## orthorhombic Ta2Ti3C5 (space group #71)
r²SCAN+D3(BJ)-ATM results
near-Fermi-level density of states (DOS, window half-width ≈ 0.2 eV): 0.268 states/eV per atom

## tetragonal Ti2ZnSn (space group #139)
rVV10 results
near-Fermi-level density of states (DOS, window half-width ≈ 0.2 eV): 0.788 states/eV per atom
⟨vF⟩: 3.115 10⁵ m/s